First-principles data

When the initial uptake of (cyclopentadienyl)tris(dimethylamido)hafnium after the inhibitor aniline (100 Pa; a full layer wherever it stays) on bare W(110) surface relative to amorphous SiO2 with 4.1 OH nm⁻² (under 10 Pa of precursor) is calculated with transition-state theory on optB88-vdW//r2SCAN+rVV10 (no better than guessing on published processes) (remark: r2SCAN+rVV10 missed its lab check on sticking probabilities; first steps on ideal surfaces, not a film's selectivity; one patch of a glass that a learned potential made; the slab has a lower form; this approach missed its lab check on selectivity; uptake on W(110) is rough), the log10[uptake rate on W(110) / uptake rate on SiO2] at 150 °C is -4.7, the log10[uptake rate on W(110) / uptake rate on SiO2] at 250 °C is -5.9 and the log10[uptake rate on W(110) / uptake rate on SiO2] at 350 °C is -6.7.